DFT results

| crystal | space group | system | theory | remark | substitution energy E_sub [eV] |
|---|---|---|---|---|---|
| Ni3AgIn2 | P-6m2 | Zn substituting for In (6-fold site), 1 in 12 | BEEF-vdW | doubtful: it includes the strain energy of another functional's geometry | 0.39 |
| TiS | P-6m2 | Te substitutional on S, 1 out of 27 | r²SCAN | - | 3.05 |
| BaTeSe2 | P4mm | Y substitutional on Ba, 1 out of 8 | r2SCAN+SOC | doubtful: it includes the strain energy of another functional's geometry | 1.07 |
| Sn5Ge2Si5 | P1 | Ga substituting for Sn (site 1 of 5), 1 in 10 | SevenNet-l3i5 (machine-learned potential) | - | -0.33 |
| CuPdLaCa | F-43m | Lu substitutional on La, 1 out of 8 | OFR2 | doubtful: it includes the strain energy of another functional's geometry | -0.02 |
| Fe3Ge | Pm-3m | Co substitutional on Ge, 1 out of 8 | r2SCAN+rVV10 | - | 0.82 |
| ScAs3S6 | P2_1/m | Cl substitutional on S (site 2 of 6), 1 out of 24 | HSE06+D3(BJ) | doubtful: it includes the strain energy of another functional's geometry | 0.58 |
| L12 AlPt3 | - | Mn substitutional on Pt, 1 out of 24 | HSE06 | doubtful: it includes the strain energy of another functional's geometry | -0.82 |
| Ag2SiS3 | Cmc21 | Sn substituting for Si, 1 in 6 | PBEsol | - | 0.96 |
| Ni2PdFeN | P4/mmm | C substitutional on N, 1 out of 6 | PBEsol | - | 1.01 |
| FeCo4Ni3B4 | Amm2 | Mn substituting for Co (next to 4 B, 2 Co and 9 Ni), 1 in 12 | r²SCAN | - | -0.39 |
| In3Pd2 | P-3m1 | Mn substitutional on Pd, 1 out of 12 | BEEF-vdW | doubtful: it includes the strain energy of another functional's geometry | 1.52 |
| CdSiP2 | I-42d | Cr substituting for Cd, 1 in 10 | HSE06 | - | 0.07 |
| stannite-type SnZnCu2S4 | - | Hf substitutional on Zn, 1 out of 4 | PET-OMAD-S (machine-learned potential) | - | -0.56 |
| La3GeSe2 | C2/m | Sb substitutional on Ge, 1 out of 5 | SevenNet-l3i5 (machine-learned potential) | - | -0.54 |
| AlInPd2Ba | Cmme | Sr substitutional on Ba, 1 out of 6 | PET-OMat-S (machine-learned potential) | - | -0.25 |